We ran PBE0@PBE on BiSbSTe2 (R3m, #160) and found that its calculated minimum direct band gap is 1.264 eV.
We ran r2SCAN+rVV10 on a neutral sulfur vacancy (VS) (site 2 of 3) in HfZrS3Te (P3m1, #156) (24-atom supercell, elemental reference states) (remark: doubtful: it includes the strain energy of another functional's geometry) and found that its E_form is 4.1 eV.
When substitutional magnesium on the cadmium site (MgCd) in Ti2CdPb intermetallic (Pmmm, #47) (sublattice concentration 1/8) is calculated with DFT-PBE, the mean density of states in a window of roughly ±0.4 eV centred on EF is 0.933 states/eV per atom.
We ran DFT-PBEsol on a neutral tantalum vacancy (VTa) (next to 5 As, 3 P and 1 Ta) in ordered TaAs1.5P0.5 (Cm, #8) (supercell size: 36 atoms) and found that its average outward displacement of the defect's nearest neighbors is -0.021 Å and its maximum displacement of a host atom from its unrelaxed position is 0.127 Å.
We ran PBE+D4 on the (100) surface of CaMgH4 (P21/m) (17.3 Å film) and found that its ionization potential (IP) is 5.8 eV.
When a 2D slab of BAs (P63/mmc, #194) (2-layer stack) is calculated with DFT-HSE06, the electron affinity (EA) is 4.6 eV.
When the (110) surface of zinc-blende CuCl (F-43m) (5.8 Å film) is calculated with DFT (LDA) (remark: doubtful: the cells may differ in a second way, such as a distortion that only some of them made, so their differences needn't come from the stated change), the ionization potential (IP) is 5.7 eV.
When chromium iron ruthenium nitride (Cr4Fe3RuN2) (I4/mmm, #139) is calculated with DFT-PBE (remark: doubtful), the calculated band gap Eg is 0.0 eV.